First-principles data

atomic O adsorbed on fluorinated bixbyite Y2O3(111), with 9.3 F per nm², coverage 0.52 per nm² | r2SCAN+rVV10 (remark: not checked against measurements; one of several forms of this termination) | ΔE_ads (negative means binding) -2.46 eV | Ead referenced to 0.5 O2 0.37 eV
CH3Br adsorbed on the N/Ti-terminated TiN(100) surface | rev-vdW-DF2 (remark: this method missed its lab check) | binding energy to the surface (negative if bound) -0.49 eV | ΔEf (vs. CH4(g), HBr(g), H2(g)) 0.27 eV
HfCl4 adsorbed on bare 4H-SiC(11-20), intact molecule, surface coverage 0.93 nm^-2 | r2SCAN+rVV10 (remark: this method missed its lab check) | ΔE_ads (negative means binding) -3.04 eV
CO2 adsorbed on the (110) facet of Mo3Si with Si as the terminating layer | optB88-vdW//rev-vdW-DF2 (remark: the same calculation in rev-vdW-DF2 missed its lab check) | binding energy to the surface (negative if bound) -0.45 eV | ΔEf (vs. H2O(g), CH4(g), H2(g)) 1.42 eV